First-principles data

formula; symmetry; method; modulus of rigidity (G) [GPa]; Young's modulus E [GPa]; Poisson's ratio (μ); mass density [g/cm3]; modulus of hydrostatic compression [GPa]; universal anisotropic index
HfTa₃C₄; Pm-3m, no. 221; r²SCAN; 228; 551; 0.21; 14; 316; 0.17